First-principles data

formula, space group, case, theory, remark, result
AuCu5Sn4, "P1, #1", "neutral interstitial hydrogen, cell size N_atoms = 30", HSE, -, D(E) averaged from about 0.4 eV below to about 0.4 eV above E_F 0.251 states/eV per atom
Au7CdInGa2, "C2, #5", -, BEEF-vdW, doubtful: it relaxed to a cell whose proportions differ from the given one's by over 8%, V/N 20.9 A^3/atom
MgZnSnHgTe4, C2, -, GGA-PBEsol, -, V/N 34.9 A^3/atom
VCr3(0 0 1), "Cmcm, #63", 4.0 Å thick film, optPBE-vdW, -, work function φ 4.73 eV
Ti6Sn2O(0001), "P-3m1, #164", 9.4 Å thick film, SevenNet-l3i5 (machine-learned potential), -, specific surface energy 1.22 J/m²
Cs2Rb2Na8AsP3, Fmm2, -, SevenNet-0 (machine-learned potential), doubtful: it relaxed to a cell whose proportions differ from the given one's by over 8%, incompressibility 15 GPa
La2YNi, "P4mm, #99", "platinum incorporated on the nickel sublattice, sublattice concentration 1/8", HSE, -, D(E) averaged from about 0.4 eV below to about 0.4 eV above E_F 0.957 states/eV per atom
Ta2O5, "Cmmm, #65", "neutral interstitial titanium, 28-atom supercell, elemental reference states", HSE, doubtful: it includes the strain energy of another functional's geometry, energy of formation 0.60 eV